Calculations on a single Cl-for-O substitution in a low-density model of amorphous InGaZnO₄ at 4.75 g/cm³ (threefold O site in the pristine host with Zn at 2.06 Å and In at 2.07 and 2.09 Å, E_F = E_C, ½Cl₂ and ½O₂ as references) with HISS (remark: a learned potential made the glass; not checked against measurements; one site in one model) yield a formation energy of the defect in the +1 charge state of 1.17 eV. With RPBE//r2SCAN+rVV10, we obtain for the reaction Si3H8(g) + H* → Si2H5* + SiH4(g) (exchange with a surface group; the molecule's Si atom gives one of its own H atoms to the leaving group, and takes the surface's) at a surface Ge atom on H-covered Ge(110) (1.36 nm² cell) (remark: not checked against measurements) an E_ads before reaction (negative = bound) of 0.23 eV, a reaction energy from separated reactants to separated products of -0.03 eV, a ΔE_rxn from the separated reactants to the adsorbed products, prior to desorption of 0.08 eV and a desorption energy of the gaseous product of -0.11 eV. Calculations on the aqueous cleavage of the Si-Si bond of Si(SiH3)2(OH)-SiH3 (a cluster model of silicon) by F⁻ (2 further explicit waters, etchant at 1 mol/L, associative path) with ωB97M-V/SMD//B3LYP-D4 (remark: this method missed its lab check; in ωB97M-V/SMD it lies below a neighboring minimum, so is no barrier from that side) yield a ΔG(separated reactants → H-transfer TS3) at 25 °C of 37.9 kJ/mol. Calculations on single Hf atom on freestanding pristine monolayer 1T-HfSe₂ (at the top of the penetration barrier) with r2SCAN+rVV10 yield a distance from the sheet's mid-plane of 0.93 angstrom, a Hf Bader charge of 1.56 e, a shortest Hf–Se distance d_min of 2.49 angstrom, a shortest Hf-Hf separation of 2.91 angstrom and a deformation energy of the sheet of 5.22 eV. Calculations on the gas-phase dissociation Co(OAc)⁺ → Co⁺ + OAc with ωB97M-V//ωB97X-D3(BJ) (remark: not checked against measurements) yield a dissociation energy D_0 of 4.05 eV. Calculations on the VN/o-ZrO₂/VN stack in short circuit ((001)-oriented Pca2_1 film, V-terminated (111) electrodes) (8 cation layers thick, rock-salt VN strained to match the film, abrupt interfaces, single domain, polarization referenced to cubic fluorite, layers numbered from the interface the polarization points away from) with r2SCAN+rVV10 (remark: not checked against measurements; the electrode is strained by up to 5.0%) yield an average atoms-in-molecules (AIM) charge per cation in cation layer 7 of 2.67 e and an average atoms-in-molecules (AIM) charge per cation in cation layer 8 of 2.19 e. With ωB97M(2)//PBE0-D3(BJ), we obtain for the gas-phase reaction Ta(NtBu)(OiPr)3 → Ta(NtBu)(OH)(OiPr)2 + propene (remark: not checked against measurements) a single-step barrier height in enthalpy at 298 K of 255.2 kJ/mol. Calculations on CH₃Cl on Al-terminated γ-TiAl(110) with r2SCAN+rVV10//rev-vdW-DF2 (remark: the same calculation in rev-vdW-DF2 missed its lab check; the slab's lower magnetic state isn't used) yield an adsorption energy E_ads (negative = bound) of -0.35 eV and a ΔE_f (vs. CH₄(g), HCl(g), H₂(g)) of 0.59 eV. With r2SCAN, we obtain for the F–B complex (Fᵢ–B(Si)) in 4H-silicon carbide (4H polytype, charge 0, Cs symmetry, local vibrational mode: the highest of 4) (remark: the structure may be metastable in r2SCAN; may lie within the host's longitudinal optical band) a harmonic wavenumber of 968 1/cm and a mode wavenumber in the harmonic approximation (defect B as B-10 rather than B-11) of 971 1/cm. Calculations on a single W adatom on monolayer h-BN with transition-state theory on PBEsol (remark: the same calculation in r2SCAN+rVV10 missed its lab check on barriers; the prefactor is assumed, and may be tenfold off; only a scale, as the barrier is under 3 kT) yield an adatom hop rate per path along the easy diffusion direction at 25 °C of 1.5e+12 s⁻¹, an adatom hop rate per path along the easy diffusion direction at 100 °C of 2.5e+12 s⁻¹, an adatom hop rate per path along the easy diffusion direction at 250 °C of 4.9e+12 s⁻¹ and an adatom hop rate per path along the easy diffusion direction at 400 °C of 7.5e+12 s⁻¹. With r2SCAN-D4/SMD//B3LYP-D4, we obtain for Si–Si cleavage through NH₃-assisted water attack on Si(SiH₃)(OH)₂-SiH₃ (a molecular model of silicon) in aqueous solution (plus 3 explicit H2O, etchant conc. 1 M, proceeding associatively) (remark: this method missed its lab check) a Gibbs free energy barrier at 25 °C (largest rise from the reactants or any preceding minimum) of 43.6 kJ/mol and a log10(k_Eyring/s⁻¹) per bond at 25 °C with 1 mol/L etchant of 5.2. With optB88-vdW//r2SCAN+rVV10, we obtain for the reaction Ru(dmbd)(CO)3 → Ru(dmbd)(CO)2* + CO* (Ru(dmbd)(CO)3 = tricarbonyl(2,3-dimethylbutadiene)ruthenium) at a full inhibitor layer of acetylacetone (enol) (bound by Hacac → C5H7O2* + ½ H2; 3.4 per nm²), less one molecule per cell, on bare TiN(100) (1.78 nm² cell) (remark: not checked against measurements) a ΔE‡ relative to the separated reactants of 0.63 eV, a shift of the transition-state energy by the inhibitor, inhibited less uninhibited surface, each at its best site of 1.48 eV and a ΔE_rxn (separated reactants → adsorbed products) of -0.41 eV. Calculations on the etch step F2(g) → F (on a further Si) + F (on its neighbour Ge and a further Si), with the surface's Ge-Si parted (the first reaction of F2 near the Si-Ge back bond of (*Ge)(*Si)SiF2; once the site has reacted with 1 F2; Ge in place of one of the site's Si neighbours) on dimer-reconstructed Si(100)-(2×1) surface with each dimer atom capped by one F (1.18 nm² supercell) with transition-state theory on RPBE//r2SCAN+rVV10 (remark: r2SCAN+rVV10 missed its lab check on barriers; another bond may react more easily; the saddle may be that of another motion) yield a log10 of the rate in s⁻¹ at which a free site reacts over the barrier with the gas at 1 Torr, 25 °C of -1.2, a log10 of the rate in s⁻¹ at which a free site reacts over the barrier with the gas at 1 Torr, 250 °C of 0.9 and a log10 of the rate in s⁻¹ at which a free site reacts over the barrier with the gas at 1 Torr, 600 °C of 2.1. With optB88-vdW//rev-vdW-DF2, we obtain for the reaction Mo(N(CH3)2)4* → Mo(CH3NCH2)(N(CH3)2)3* + H* on Si-terminated hexagonal MoSi2(10-11) (remark: this method puts whole depositions too far uphill) a reaction energy with each species adsorbed separately of -0.39 eV. With r2SCAN, we obtain for an O atom (bonded to 1 In, 1 Ga and 2 Zn; 3.17 Å from the defect) at an O vacancy holding one H (charge +1; as H on metal; the missing O was bonded to 1 In and 2 Ga; nearest metals In at 1.9 Å, Ga at 2.4 Å, Ga at 2.7 Å, Zn at 3.2 Å and Zn at 3.3 Å) in amorphous In-Ga-Zn oxide (In:Ga:Zn = 2:1:1) (remark: not checked against measurements; a learned potential made the glass; without the cell's charged background, about 0.2 eV higher per unit of positive charge; with the core hole its sign may differ) an initial-state O 1s core-level binding energy shift relative to the O average in the defect-free film of 0.06 eV and an initial-state chemical shift of the O 1s XPS binding energy from the same atom's defect-free value of -0.01 eV. With r2SCAN+rVV10, we obtain for P21/c Hf₀.₅Zr₀.₅O₂ with 6.25% of the cations replaced by Si (film constrained in plane to the (111) net of the polar phase, biaxially strained by +3%, own lowest-energy orientation, alloy modeled by one Hf₁₅Zr₁₅Si₂O₆₄ SQS) (remark: not checked against measurements) a shortest lattice parameter of the pseudocubic cell of 4.983 angstrom, an intermediate pseudocubic lattice parameter of 5.185 angstrom and a pseudocubic long-axis length of 5.276 angstrom.